First-principles data

[DFT-PBEsol] ordered Cd0.5Zn0.5Se0.5Te0.5 in I2_12_12_1, orthorhombic, neutral Te-on-Zn antisite defect (Te_Zn), 32 atoms per supercell, pure elements as reference: formation energy = 2.59 eV
[DFT-r2SCAN] Zr4CO in P2/m, monoclinic, neutral missing Zr atom (V_Zr) (next to 1 C and 2 O), 24 atoms per supercell, pure elements as reference: formation energy = 3.08 eV
[r2SCAN-L] Ti-Pd-In compound Ti6PdIn in Pm-3, cubic, neutral Ti-on-Pd antisite defect (Ti_Pd), 32 atoms per supercell, pure elements as reference (remark: doubtful: it includes the strain energy of another functional's geometry): formation energy = 2.06 eV
[DFT-r2SCAN] GaAl5PAs5 in R3, rhombohedral, neutral missing Al atom (V_Al) (site 3 of 3), 24 atoms per supercell, pure elements as reference: formation energy = 4.71 eV
[DFT-HSE06] niobium molybdenum germanide Nb6Mo5Ge in C2/m, monoclinic, neutral Ge-on-Mo antisite defect (Ge_Mo) (site 2 of 3), 24 atoms per supercell, pure elements as reference (remark: doubtful: it includes the strain energy of another functional's geometry): formation energy = -0.42 eV
[DFT-PBEsol] YRhAuAg in Pmmm, neutral Ag-on-Rh antisite, 32-atom cell, from the pure elements: formation energy = 1.60 eV
[DFT-r2SCAN] hafnium tantalum niobium nitride HfTaNbN3 in P3m1, trigonal, neutral O at an interstitial site (O_i), 48 atoms per supercell, pure elements as reference (remark: doubtful): formation energy = 0.59 eV
[PET-OMat-S (machine-learned potential)] Ga4Al2P3Sb3 in Pm, neutral Al-on-Ga antisite (next to 3 P and 1 Sb), 24-atom cell, from the pure elements: formation energy = -0.31 eV
[DFT-PBEsol] Ba3Tm2O5Cl2 in I4/mmm, tetragonal, neutral missing Ba atom (V_Ba) (12-fold site), 24 atoms per supercell, pure elements as reference: formation energy = 6.49 eV
[DFT-HSE06] Sc2ZrGa9 in P4/mmm, neutral Ga vacancy (site 4 of 4), 24-atom cell, from the pure elements (remark: doubtful: it includes the strain energy of another functional's geometry): formation energy = 0.43 eV
[DFT-r2SCAN] sodium lithium bismuth bromide NaLi2BiBr6 in R3, rhombohedral, neutral Bi-on-Li antisite defect (Bi_Li) (site 1 of 2), 40 atoms per supercell, pure elements as reference: formation energy = 4.10 eV
[PET-OMat-S+D3(BJ) (machine-learned potential)] ordered Hf0.8Zr0.2S1.8Se0.2 in P3m1, trigonal, neutral Hf interstitial (Hf_i), 60 atoms per supercell, pure elements as reference: formation energy = -1.60 eV
[vdW-DF-cx] Ge2C in I41/amd, neutral Ge interstitial, 30-atom cell, C-rich (remark: doubtful: it includes the strain energy of another functional's geometry): formation energy = 2.20 eV
[r2SCAN+rVV10] lanthanum yttrium antimonide La5Y3Sb8 in R-3m, rhombohedral, neutral missing La atom (V_La) (site 3 of 3), 32 atoms per supercell, pure elements as reference (remark: doubtful: it includes the strain energy of another functional's geometry): formation energy = 6.23 eV
[DFT-PBEsol] K2SrSnBr6 in R3, neutral Br vacancy (site 1 of 2), 30-atom cell, from the pure elements: formation energy = 3.34 eV
[PET-MAD-S 1.6 (machine-learned potential)] Hf2TiSe2Te4, neutral missing Hf atom (V_Hf) in a sheet, 27 atoms per supercell, pure elements as reference: formation energy = 5.39 eV